* wurtzite AlN alloyed with Mg and Ti at 16.7% and 16.7% of the cation sites, respectively, (0001) layer biaxially strained by 0%, one Al32Mg8Ti8N48 quasirandom cell, no configurational averaging: DFT (PBEsol) (remark: the same calculation in r2SCAN+rVV10 missed its lab check) squared thickness-mode coupling factor k_t² 13.0 %
* C54 TiSi2(001) / 4 atomic planes of hcp Ti(0001) / bcc Mo(110) junction, bottom → top, 7:19:21 in-plane cells, strain ε_max = 2.9%, twist between close-packed rows θ12 = 11° and θ23 = 0°, a < b < c: r2SCAN + Landauer transport (remark: this method missed its lab check on sharp joins of pure metals; an idealized interface; a lower structure may exist) AR 4.24 fΩ m², average electron reflection probability R from the lower TiSi2 side 65.7 %, mean electron reflection probability for incidence from the upper Mo 85.1 %, specific Landauer conductance (per unit area) 0.1778 ×10¹⁵ S/m²
* amorphous InZnO_x (In/Zn = 2/1), O atom (bonded to 3 In; 3.85 Å from the defect) at an O vacancy (charge 0; the missing O was bonded to 3 In; nearest metals In at 1.4 Å, In at 2.1 Å, In at 2.4 Å, In at 3.3 Å and In at 3.3 Å): HSE06 on r2SCAN geometries (remark: such values missed their lab check; a learned potential made the glass) ¹⁷O quadrupole coupling constant (C_Q) 5.61 MHz
* reaction MoH2Cp2* → MoH2(cyclo[CCHCHCHCH])(Cp)* + H* on Si-terminated hexagonal MoSi2(10-11): RPBE//rev-vdW-DF2 (remark: this method puts whole depositions too far uphill) reaction energy with each species adsorbed separately -0.91 eV
* monoclinic InGaZnO4 in P2/m, O-site S (SO), cation-ordered structure, O site coordinated by 1 Ga + 3 In, average distance 2.15 Å, total magnetic moment 1 μB for q = +5 and 0 μB for q = +4, metastable configuration for q = +4: hybrid DFT (HSE06) (remark: it has rearranged away from the named sites; one charge is never the lowest (negative U); an unsure charge correction; such values missed their lab check) Franck–Condon relaxation energy in charge state +5 after a vertical transition from charge state +4 1.11 eV, SHR in charge state +5, from the geometry of charge state +4 31, effective mode energy in charge state +5, one-dimensional +5/+4 configuration coordinate 31 meV, Franck–Condon relaxation energy in charge state +4 after a vertical transition from charge state +5 1.64 eV, SHR in charge state +4, from the geometry of charge state +5 40, effective mode energy in charge state +4, one-dimensional +5/+4 configuration coordinate 38 meV
* gas-phase reaction GaEt3(NCMe) → GaEt3 + MeCN, NCMe: acetonitrile: a collision-limit estimate on r2SCAN-D4//PBE0-D3(BJ) (remark: not checked against measurements) upper bound on log10(k∞/s⁻¹) at 200 °C 11.9, upper bound on log10(k∞/s⁻¹) at 300 °C 12.8
* HNMe2 adsorbed on bare anatase TiO2(101), undissociated, 0.86 molecules/nm²: RPBE-D3//r2SCAN+rVV10 adsorption energy E_ads (negative = exothermic) -1.36 eV
* a-SiO2 with OH coverage of 4.1 nm⁻², C atom (bonded to H, O and 2 C) of intact adsorbed AlMe2(OiPr), adsorbed at an areal density of 0.69/nm²: HSE06 ΔSCF on r2SCAN+rVV10 geometries (remark: its lab check passed, but had no case like this; one small patch, and a learned potential made the glass; the surface is metastable, as it has a lower form; at best metastable, as a reacted form is lower) C 1s binding energy (referenced to the vacuum level of the adsorbate-free surface, calibrated to one measured line) 292.84 eV
* hexagonal TaN in P-6m2, WC-type phase, under pure shear stress on (10-10) along [-12-10]: DFT (r2SCAN) strain normal to the shear plane at 21% shear strain 3.3 %, strain normal to the shear plane at 24.5% shear strain 4.3 %, strain normal to the shear plane at 28% shear strain 5.3 %, strain normal to the shear plane at 31.5% shear strain 6.3 %
* elementary step Co(CH2CHCH2)(CO)3* → Co(CO)3* + CH2CHCH2* on CoAl(110) with mixed Al/Co termination: optB88-vdW//rev-vdW-DF2 (remark: the same calculation in rev-vdW-DF2 missed its lab check; the program warned about an electronic state) activation barrier relative to the adsorbed reactant 0.48 eV, ETS relative to the gas-phase reactant -0.06 eV
* orthorhombic Ca7Tl3N2 in Cmmm, at the r2SCAN equilibrium geometry, lattice constants ordered c < a < b: r2SCAN + spin-orbit coupling ρλ along the a axis at constant λ 30.4 ×10⁻¹⁶ Ω m², ρλ along the b axis at constant λ 86.4 ×10⁻¹⁶ Ω m², product of bulk resistivity and electron mean free path for current along c, with constant mean free path 15.5 ×10⁻¹⁶ Ω m², product of bulk resistivity and electron mean free path ρ0λ (constant λ, conductivity averaged over directions) 27.5 ×10⁻¹⁶ Ω m²
* amorphous HfO2 with 6.7×10¹⁴ OH/cm², reaction [C4H10O3P]H* + Hf(NEtMe)4 → [C4H10O3P]Hf(NEtMe)3* + HNEtMe (Hf(NEtMe)4 = tetrakis(ethylmethylamido)hafnium) at a full inhibitor layer of butylphosphonic acid (bound by BuPO3H2 + OH* → PC4H10O3* + H2O; 3.3 per nm²), 10 Pa gas pressure, 1.19 nm² cell: transition-state theory on optB88-vdW//r2SCAN+rVV10 (remark: not checked against measurements; from a constrained structure, not a true saddle; one patch of a glass that a learned potential made; with estimated vibrations) log10 of the net turnover frequency in s⁻¹ at 150 °C, neglecting competing reactions -1.0, log10 of the net turnover frequency in s⁻¹ at 250 °C, neglecting competing reactions -2.2, log10 of the net turnover frequency in s⁻¹ at 350 °C, neglecting competing reactions -3.0
* amorphous InZnO_x (In/Zn = 1/5), O atom (bonded to 1 In and 3 Zn; 3.13 Å from the defect) at interstitial H (charge -1; as H on metal; nearest metals Zn at 1.7 Å, Zn at 1.7 Å, In at 2.7 Å, In at 3.0 Å and Zn at 3.0 Å): DFT (r2SCAN) (remark: such values missed their lab check; a learned potential made the glass; usually not the lowest form at this charge) ¹⁷O quadrupole coupling constant (C_Q) -1.94 MHz, ηQ 0.52
* HCO* → CO* + H* on Ru(0001): harmonic transition-state theory on r2SCAN+rVV10//rev-vdW-DF2 (remark: the same calculation in rev-vdW-DF2 missed its lab check on barriers; no saddle, as the path falls straight to the products) lg(k_fwd/s⁻¹) at 200 °C 13.0, lg(k_fwd/s⁻¹) at 300 °C 13.1, lg(k_fwd/s⁻¹) at 400 °C 13.1, common logarithm of the rate constant of the back reaction in s⁻¹ per site, at 300 °C and unit coverages 1.7
* bare tungsten(110), reaction Mo(PhEt)2 → C16H19Mo* + H* (by C-H scission; Mo(PhEt)2 = bis(ethylbenzene)molybdenum) at a full inhibitor layer of trimethoxy(propyl)silane (bound by Si(nPr)(OMe)3 → SiC5H13O2* + CH2O* + ½ H2; 2.0 per nm²), less one molecule per cell,, 10 Pa gas pressure, 1.48 nm² cell: transition-state theory on optB88-vdW//r2SCAN+rVV10 (remark: not checked against measurements; from a constrained structure, not a true saddle; the reference layer relaxed to a lower form; with estimated vibrations) log10 of the net turnover frequency in s⁻¹ at 150 °C, neglecting competing reactions 4.2, log10 of the net turnover frequency in s⁻¹ at 250 °C, neglecting competing reactions 4.1, log10 of the net turnover frequency in s⁻¹ at 350 °C, neglecting competing reactions 4.1
* clean (110) surface of molybdenum, surface Mo atom (bonded to 10 Mo, and to B of the adsorbate; level with the adsorbate-free surface's top heavy atom; one of 2 alike) beside reacted BCl3 (split into BCl (on Mo) and 2 × Cl (on Mo)), adsorbed at an areal density of 0.89/nm²: r2SCAN ΔSCF on r2SCAN+rVV10 geometries (remark: its lab check passed, but had no case like this; other products may be lower) binding energy of the Mo 3d5/2 photoemission line (zero at the Fermi level, calibrated using one measured line) 227.66 eV, Mo 3d5/2 CLS relative to the substrate component -0.23 eV, initial-state contribution to the Mo 3d5/2 core-level shift relative to the substrate peak -0.20 eV, final-state contribution to the Mo 3d5/2 core-level shift relative to the substrate peak -0.03 eV